Q: What does DFT-HSE06 give for Y_{Sc} (q = 0) (site 1 of 2) in AlSc₄Y₂N₇ (space group R3̄m, No. 166) (pure-element reservoirs, 42-atom supercell) (remark: doubtful: it includes the strain energy of another functional's geometry)?
A: The formation energy is 0.91 eV.

Task: estimate the PET-OMat-S (machine-learned potential) result for V_{As} (q = 0) (site 2 of 4) in GaInPAs (space group R3m, No. 160) (pure-element reservoirs, 48-atom supercell).
Answer: formation energy 1.60 eV

Q: What does PET-OMat-S (machine-learned potential) give for a neutral Zn vacancy (site 2 of 4) in IrCuZn6 (space group Pmm2) (32-atom cell, from the pure elements)?
A: The formation energy is 0.80 eV.

Task: estimate the DFT-PBEsol result for Li_{S} (q = 0) in dilithium sulfate (space group Cmcm, No. 63) (pure-element reservoirs, 42-atom supercell) (remark: doubtful: the run may have ended in a false, metastable or unconverged electronic or spin state).
Answer: formation energy 10.64 eV

Q: What does rVV10 give for V_{Sn} (q = 0) (next to 4 S and 2 Se) in Sn₄S₃Se₄Te (space group Pm, No. 6) (pure-element reservoirs, 24-atom supercell)?
A: The formation energy is 3.00 eV.

Task: estimate the DFT-r2SCAN result for a neutral As vacancy (site 1 of 2) in Ga2Al2As3Sb (space group Cmm2) (32-atom cell, from the pure elements).
Answer: formation energy 3.60 eV

Task: estimate the BEEF-vdW result for a neutral Mg vacancy in MgSc3N (space group Pm-3m) (35-atom cell, from the pure elements) (remark: doubtful: it includes the strain energy of another functional's geometry).
Answer: formation energy 2.17 eV

Q: What does r2SCAN+SOC give for a neutral S vacancy in Ag2CdGeS4 (space group I-42m) (32-atom cell, from the pure elements) (remark: doubtful: it includes the strain energy of another functional's geometry)?
A: The formation energy is 2.02 eV.

Q: What does DFT-r2SCAN give for Al_{Pt} (q = 0) in Al₂PtRh (space group Cmmm, No. 65) (pure-element reservoirs, 32-atom supercell)?
A: The formation energy is 2.16 eV.

Task: estimate the DFT-HSE06 result for V_{Al} (q = 0) (site 1 of 3) in Al₃Ga₄N₅P₂ (space group Cm, No. 8) (pure-element reservoirs, 28-atom supercell) (remark: doubtful: it includes the strain energy of another functional's geometry).
Answer: formation energy 4.20 eV

Task: estimate the r2SCAN+D3(BJ)-ATM result for V_{Ga} (q = 0) (next to 4 P) in AlGa₅N₃P₃ (space group Cm, No. 8) (pure-element reservoirs, 36-atom supercell).
Answer: formation energy 2.77 eV

Task: estimate the PET-OMat-S (machine-learned potential) result for a neutral H interstitial in MgMnAu14 (space group P4/mmm) (32-atom cell, from the pure elements).
Answer: formation energy 0.86 eV

Task: estimate the PET-OMAD-S (machine-learned potential) result for a neutral Rh vacancy in RhAl3 (space group P42/mnm) (32-atom cell, Rh-rich).
Answer: formation energy 2.67 eV

Task: estimate the DFT (LDA) result for V_{Cl} (q = 0) (site 2 of 7) in Bi₂TlCl₇ (space group P1̄, No. 2) (pure-element reservoirs, 40-atom supercell) (remark: doubtful: it includes the strain energy of another functional's geometry).
Answer: formation energy 3.28 eV

Q: What does r2SCAN+SOC give for V_{C} (q = 0) (site 1 of 4) in Ti₅NbC₆ (space group P2/m, No. 10) (pure-element reservoirs, 24-atom supercell)?
A: The formation energy is 1.26 eV.

Q: What does DFT-HSE06 give for Cu_{Rh} (q = 0) (next to 6 Al and 2 Cu) in Al₅CuRh₆ (space group C2/m, No. 12) (pure-element reservoirs, 36-atom supercell) (remark: doubtful: it includes the strain energy of another functional's geometry)?
A: The formation energy is 1.59 eV.

Q: What does DFT-PBEsol give for a neutral Nb vacancy in NbMo4Pt2Cu (space group P-4m2) (32-atom cell, from the pure elements)?
A: The formation energy is 3.31 eV.

Task: estimate the DFT (LDA) result for a neutral In vacancy (site 3 of 4) in In4Al3As4Sb3 (space group Imm2) (28-atom cell, from the pure elements) (remark: doubtful: it includes the strain energy of another functional's geometry).
Answer: formation energy 3.61 eV

Q: What does DFT-PBEsol give for V_{O} (q = 0) (2-fold site) in MoK₂O₃S (space group C2/m, No. 12) (pure-element reservoirs, 28-atom supercell)?
A: The formation energy is 4.95 eV.

Task: estimate the DFT-PBEsol result for V_{Cl} (q = 0) in caesium silver iron chloride double perovskite (pure-element reservoirs, 40-atom supercell) (remark: not the ground state).
Answer: formation energy 1.39 eV

Q: What does r2SCAN+SOC give for Nb_{Si} (q = 0) (site 1 of 3) in Ti₂NbSi₃C₆ (space group P3m1, No. 156) (pure-element reservoirs, 48-atom supercell)?
A: The formation energy is 0.61 eV.

Q: What does r2SCAN+rVV10 give for V_{I} (q = 0) in MnRb₂I₆ (space group Fm3̄m, No. 225) (pure-element reservoirs, 36-atom supercell) (remark: doubtful: it includes the strain energy of another functional's geometry)?
A: The formation energy is 0.52 eV.

Q: What does DFT-HSE06 give for V_{Au} (q = 0) (site 3 of 3) in AgAu₃Cs₄ (space group Pmm2, No. 25) (pure-element reservoirs, 32-atom supercell) (remark: doubtful: it includes the strain energy of another functional's geometry)?
A: The formation energy is 0.59 eV.

Q: What does vdW-DF3-opt2 give for a neutral Mg vacancy (site 2 of 2) in Mg2YSi2 (space group P4/mmm) (30-atom cell, from the pure elements) (remark: doubtful: it includes the strain energy of another functional's geometry)?
A: The formation energy is 0.70 eV.

Q: What does PET-OMat-S+D3(BJ) (machine-learned potential) give for Al_{In} (q = 0) (site 3 of 4) in AlIn₂P₂As (space group P3m1, No. 156) (pure-element reservoirs, 48-atom supercell)?
A: The formation energy is -0.73 eV.

Task: estimate the vdW-DF2 result for V_{Ge} (q = 0) (site 2 of 3) in Sn₂Si₄C₃Ge₃ (space group Pm, No. 6) (pure-element reservoirs, 24-atom supercell) (remark: doubtful: it includes the strain energy of another functional's geometry).
Answer: formation energy -1.09 eV

Task: estimate the SevenNet-0+D3(BJ) (machine-learned potential) result for Ti_{Hf} (q = 0) (site 1 of 2) in TiZr₂Hf₂Se₁₀ (space group P3m1, No. 156) (pure-element reservoirs, 45-atom supercell).
Answer: formation energy 0.79 eV

Q: What does TM give for a neutral Sn-on-Ge antisite in Ru2GeSn (space group P4/mmm) (32-atom cell, from the pure elements) (remark: doubtful: it includes the strain energy of another functional's geometry)?
A: The formation energy is 0.45 eV.

Task: estimate the DFT-HSE06 result for a neutral In vacancy (next to 4 In, 7 Mg and 1 Zn) in Mg4ZnIn5 (space group P-1) (30-atom cell, from the pure elements) (remark: doubtful: it includes the strain energy of another functional's geometry).
Answer: formation energy 0.63 eV

Task: estimate the MACE-MPA-0 (machine-learned potential) result for Te_{Sn} (q = 0) (site 1 of 2) in Sn₃PbTe₄ (space group Cmmm, No. 65) (pure-element reservoirs, 32-atom supercell) (remark: doubtful).
Answer: formation energy 1.23 eV

Q: What does rev-vdW-DF2 give for Pd_{Se} (q = 0) in Pd₃K₂Se₄ (space group Fddd, No. 70) (pure-element reservoirs, 36-atom supercell) (remark: doubtful: it includes the strain energy of another functional's geometry)?
A: The formation energy is 2.02 eV.

Q: What does AM05 give for V_{In} (q = 0) in InTa₃B₂ (space group P6₃/mmc, No. 194) (pure-element reservoirs, 36-atom supercell) (remark: doubtful: it includes the strain energy of another functional's geometry)?
A: The formation energy is 3.67 eV.